We ran PBEsol on RhNaRb2F6 in Fm-3m and found that its mean electron mass is 1.84 m_e.